First-principles data

a free-standing (110) film of 6 cation layers cut from tetragonal (P42/nmc) ZrO2, indexed on a 3.6 × 3.6 × 5.2 Å cell, 2×1 cell, bare, held to its symmetry; r2SCAN+rVV10 (remark: the same calculation in HSE06 missed its lab check; keeps its phase only while its symmetry is held; the k-mesh can miss a band edge); ionisation energy (from the bulk band edge, mean of both faces): 8.49 eV
a free-standing (001) film of 6 cation layers cut from tetragonal (P42/nmc) HfO2, indexed on a 3.6 × 3.6 × 5.2 Å cell, with 1 × (O replaced by NH) on each face per 25 Å² cell; one-shot HSE06 on r2SCAN+rVV10 orbitals and geometries (remark: not checked against measurements; it may have no barrier to the lower form; sensitive to the arrangement of H; only metastable; the k-mesh can miss a band edge); ionisation energy (mean of both faces): 6.42 eV; electron affinity (mean of both faces): 2.03 eV; theoretical band gap (counting any surface states): 4.39 eV